rev-vdW-DF2 gives ZrTi4Ir [C2/m, No. 12] (remark: doubtful: it includes the strain energy of another functional's geometry) a heat of formation of -0.4 eV/atom.

DFT-PBEsol predicts that LuBiO4 [C2/c, No. 15] has a harmonic mean of the directional hole effective masses of 2.497 m0, a G_VRH of 57.23 GPa, a polycrystalline Young's modulus (Hill) of 151.6 GPa, a Poisson's ratio νH in the Hill approximation of 0.324 and a polycrystalline P-wave velocity of 4.731 km/s.

DFT-PBEsol gives half-Heusler ZrNiBi(110) surface (11.0 Å film) a WF of 4.1 eV.

DFT (LDA) predicts that a Co_{Mn}^{0} center (next to 4 Mn and 4 Sb) in inverse Heusler Mn2CoSb (32-atom cell) (remark: doubtful) has a net μ_spin per cell of 34.01 μ_B.

DFT-PBEsol predicts that BaSrO2 [P-6m2, No. 187] has a mean atomic volume of 18 A^3/atom.

PET-OMat-S (machine-learned potential) gives a H_{i}^{0} center in CaTl2Br4 [P-1, No. 2] (35-atom cell, from the pure elements) an energy of formation of 1.5 eV.

HSE06+D3 predicts that an ultrathin sheet of SnPt3S8 [P2/m, No. 10] (2 layers) has an ionization potential (IP) of 6.7 eV.

DFT-PBEsol gives a Zr_{i}^{0} center in HfZr2Pd4As4 [P1, No. 1] (33-atom cell, from the pure elements) an energy of formation of -1.9 eV.

WC gives CsMnVCl6(11-20) surface [P312, No. 149] (12.6 Å film) a near-Fermi-level density of states (DOS, window half-width ≈ 0.2 eV) of 0.531 states/eV per atom, a spin polarization ratio near the Fermi energy of 100 % and a largest single-site spin moment (m_max) of 4.599 μ_B.

BEEF-vdW predicts that Au3Sn2Bi2(110) surface [C2/m, No. 12] (8.1 Å film) (remark: doubtful: it includes the strain energy of another functional's geometry) has a surface energy of 0.4 J m-2.

HLE17 predicts that MgCdZnSe2S [C2] has a calculated band gap of 2.5 eV.

DFT (LDA) gives the (110) surface of ScTiNi2 [P4/mmm] (6.4 Å film) a WF of 3.7 eV.

r2SCAN+rVV10 gives CaFe2BiO6 [R3] a near-Fermi-level density of states (DOS, window half-width ≈ 0.4 eV) of 0.195 states/eV per atom, a spin polarization ratio near the Fermi energy of 25.80 % and a largest single-site spin moment (m_max) of 3.740 μ_B.

r2SCAN+D3(BJ)-ATM gives F substituting for O (next to 1 H and 1 P) in ferroelectric RbH2PO4 [Fdd2] (1 in 16) a calculated maximum bandgap in the neighbourhood of the Fermi energy of 5.392 eV and a calculated occupied-unoccupied gap of 0.000 eV.

DFT (r2SCAN) gives Zr2PtPd [Pmn21, No. 31] a near-Fermi-level density of states (DOS, window half-width ≈ 0.4 eV) of 0.723 states/eV per atom, a G_VRH of 42.83 GPa, a polycrystalline Young's modulus (Hill) of 118.1 GPa, a Poisson's ratio νH in the Hill approximation of 0.378, a polycrystalline P-wave velocity of 4.556 km/s and an aggregate shear-wave velocity VS of 2.015 km/s.

SOGGA gives a Ru_{Co} center (site 2 of 3) in RhCo7 [P-6m2, No. 187] (1 in 21) a near-Fermi-level density of states (DOS, window half-width ≈ 0.4 eV) of 1.175 states/eV per atom, a spin polarization ratio near the Fermi energy of -19.13 %, a net μ_spin per cell of 32.34 μ_B and a largest single-site spin moment (m_max) of 1.689 μ_B.

DFT (LDA) predicts that InBiTe2 [R3m, No. 160] (remark: doubtful: it includes the strain energy of another functional's geometry) has a heat of formation of -0.2 eV/atom.

DFT-PBEsol gives Nb5Ga3(101) surface [I4/mcm, No. 140] (4.5 Å film) a near-Fermi-level density of states (DOS, window half-width ≈ 0.2 eV) of 0.829 states/eV per atom.

MACE-MPA-0 (machine-learned potential) predicts that the (110) surface of MnN [I4/m] (15.8 Å film) has a surface energy of 0.4 J m-2.

PET-MAD-S 1.6 (machine-learned potential) gives a V_{Se}^{0} center (site 2 of 2) in Pt3S2Se2Te2 [Cm, No. 8] (36-atom cell, from the pure elements) (remark: doubtful: it includes the strain energy of another functional's geometry) an energy of formation of 2.0 eV.

DFT (r2SCAN) gives Ca3Pt6PdB2 [C2/m, No. 12] a near-Fermi-level density of states (DOS, window half-width ≈ 0.4 eV) of 0.245 states/eV per atom.

r2SCAN+rVV10 gives the (110) surface of Cd2OTe [I-42d] (6.1 Å film) a surface energy of 0.6 J m-2.

DFT-PBEsol predicts that CoPTe(001) surface [P21/c, No. 14] (11.5 Å film) has a WF of 4.7 eV.

DFT (r2SCAN) gives the (100) surface of MgAl2GeN4 [I-42m] (9.0 Å film) an ionization potential (IP) of 6.1 eV.